Within DFT (PBE), rhombohedral HfZr3S8 in R-3m, rhombohedral (at a pressure of 7.5 GPa) is found to have a near-Fermi-level density of states (DOS, window half-width ≈ 0.4 eV) of 0.242 states/eV per atom.
trigonal CuZn5O6 in P31m, trigonal was studied in DFT (PBE) (remark: doubtful), where its near-Fermi-level density of states (DOS, window half-width ≈ 0.4 eV) equals 0.330 states/eV per atom and its degree of spin polarisation around E_F equals -74.95 %.
Fe5B2Si in I4/mcm (+0.75% uniaxial strain along [001]) was studied in DFT (PBEsol), where its near-Fermi-level density of states (DOS, window half-width ≈ 0.4 eV) equals 0.865 states/eV per atom, its degree of spin polarisation around E_F equals -40.44 % and its maximum site-projected spin moment equals 2.103 Bohr magnetons.
Within DFT (PBEsol), monoclinic TiMoN in P2_1/c, monoclinic is found to have a near-Fermi-level density of states (DOS, window half-width ≈ 0.4 eV) of 0.657 states/eV per atom and an energy difference ΔE with respect to the Imma ordered configuration of -3.359 meV per atom.
Within DFT (PBEsol), tetragonal Ru8CuAl7 in I4/mmm, tetragonal ((001)-plane biaxial strain: +1%) is found to have a near-Fermi-level density of states (DOS, window half-width ≈ 0.4 eV) of 0.842 states/eV per atom, a strain energy per atom of 2.658 meV per atom and an average in-plane stress (tensile positive) of 3.202 GPa.
Within DFT (PBE), PtBiSb in R3 is found to have a near-Fermi-level density of states (DOS, window half-width ≈ 0.4 eV) of 0.288 states/eV per atom.
Within DFT (PBEsol), tetragonal chromium dihydride in I4/mmm, tetragonal is found to have a near-Fermi-level density of states (DOS, window half-width ≈ 0.4 eV) of 0.493 states/eV per atom and a maximum site-projected spin moment of 0.980 Bohr magnetons.
Hf4AuCuAl6 in C2/m (+0.5% biaxial strain in the (001) plane) was studied in DFT (PBEsol), where its near-Fermi-level density of states (DOS, window half-width ≈ 0.4 eV) equals 0.649 states/eV per atom, its strain energy per atom equals 0.722 meV per atom and its average in-plane stress (tensile positive) equals 1.451 GPa.
monoclinic ScRh6C2Se2 in Pm, monoclinic ((010)-plane biaxial strain: +3%) was studied in DFT (PBEsol), where its near-Fermi-level density of states (DOS, window half-width ≈ 0.4 eV) equals 0.614 states/eV per atom and its average in-plane stress (tensile positive) equals 4.532 GPa.
hexagonal HfMo2N3 in P6_3/mmc, hexagonal ((11-20)-plane biaxial strain: +3%) was studied in r²SCAN+rVV10, where its near-Fermi-level density of states (DOS, window half-width ≈ 0.4 eV) equals 0.349 states/eV per atom.
orthorhombic Co5Pd in Amm2, orthorhombic ((001)-plane biaxial strain: +3%) was studied in SCAN, where its near-Fermi-level density of states (DOS, window half-width ≈ 0.4 eV) equals 0.856 states/eV per atom, its degree of spin polarisation around E_F equals -69.65 % and its maximum site-projected spin moment equals 1.972 Bohr magnetons.
Within DFT (r2SCAN), monoclinic CoNiSi4 in C2/m, monoclinic is found to have a near-Fermi-level density of states (DOS, window half-width ≈ 0.4 eV) of 0.167 states/eV per atom.
Hf3Nb2Se8Te2 in P3m1 was studied in DFT (PBE), where its near-Fermi-level density of states (DOS, window half-width ≈ 0.4 eV) equals 0.400 states/eV per atom.
Within DFT (PBE), monoclinic Si2GeSn in Cm, monoclinic ((001)-plane biaxial strain: +0.5%) is found to have a near-Fermi-level density of states (DOS, window half-width ≈ 0.4 eV) of 0.087 states/eV per atom, a strain energy per atom of 0.583 meV per atom and an average in-plane stress (tensile positive) of 0.755 GPa.
Within revTPSS, orthorhombic TiZr2Ta5Si4 in Cmm2, orthorhombic is found to have a near-Fermi-level density of states (DOS, window half-width ≈ 0.4 eV) of 0.591 states/eV per atom.
hexagonal NbMo2ReS8 in P-6m2, hexagonal was studied in DFT (LDA), where its near-Fermi-level density of states (DOS, window half-width ≈ 0.4 eV) equals 0.410 states/eV per atom and its maximum site-projected spin moment equals 0.010 Bohr magnetons.
monoclinic HfTaC2 in P2/m, monoclinic was studied in LAK, where its near-Fermi-level density of states (DOS, window half-width ≈ 0.4 eV) equals 0.233 states/eV per atom.
Within DFT (PBEsol), Pd2PtCo3O6 in C2/m (-0.75% biaxial strain in the (010) plane) is found to have a near-Fermi-level density of states (DOS, window half-width ≈ 0.4 eV) of 0.268 states/eV per atom, a strain energy per atom of 1.758 meV per atom and an average in-plane stress (tensile positive) of -3.760 GPa.
Mn2FePtNi12 in Pmmm (-1% biaxial strain in the (010) plane) was studied in DFT (PBEsol), where its near-Fermi-level density of states (DOS, window half-width ≈ 0.4 eV) equals 1.137 states/eV per atom, its degree of spin polarisation around E_F equals -24.30 %, its maximum site-projected spin moment equals 3.156 Bohr magnetons, its strain energy per atom equals 1.857 meV per atom and its average in-plane stress (tensile positive) equals -2.814 GPa.
Within DFT (LDA), monoclinic Ge2Si4C in Cm, monoclinic ((010)-plane biaxial strain: -2%) is found to have a near-Fermi-level density of states (DOS, window half-width ≈ 0.4 eV) of 0.075 states/eV per atom and an average in-plane stress (tensile positive) of -5.129 GPa.
Within PBE+D3(BJ), W4Se3Te5 in Pm (+1.5% biaxial strain in the (001) plane, other dimensions held) is found to have a near-Fermi-level density of states (DOS, window half-width ≈ 0.4 eV) of 0.278 states/eV per atom, a strain energy per atom of 6.443 meV per atom and an average in-plane stress (tensile positive) of 3.051 GPa.
WMoN2 in P-3m1 was studied in SCAN, where its near-Fermi-level density of states (DOS, window half-width ≈ 0.4 eV) equals 0.437 states/eV per atom.
orthorhombic NbW2MoSe8 in Pmm2, orthorhombic (under uniaxial strain of +1.5% in the [001] direction) was studied in GFN1-xTB (tight binding), where its near-Fermi-level density of states (DOS, window half-width ≈ 0.4 eV) equals 0.300 states/eV per atom, its strain energy per atom equals 1.811 meV per atom and its σ (uniaxial, tension positive) equals 1.993 GPa.
Within DFT (PBEsol), orthorhombic Fe2MnNi9 in Cmmm, orthorhombic is found to have a near-Fermi-level density of states (DOS, window half-width ≈ 0.4 eV) of 0.827 states/eV per atom, a degree of spin polarisation around E_F of -34.17 % and a maximum site-projected spin moment of 3.231 Bohr magnetons.